DFT results

CsRb2AlF6 (space group R-3m) by DFT-r2SCAN => electron mass (in the ab plane) 0.60 m_e, electron mass (along c) 0.77 m_e